First-principles data

r2SCAN gives W3Rh3Pt2 [Pmmm] a mean net atomic charge of W from Bader analysis of 0.91 e, a mean net atomic charge of Rh from Bader analysis of -0.33 e and a mean net atomic charge of Pt from Bader analysis of -0.86 e.
r2SCAN predicts that IrCo₃ [#44] has a mean net atomic charge of Co from Bader analysis of 0.22 e and a mean net atomic charge of Ir from Bader analysis of -0.66 e.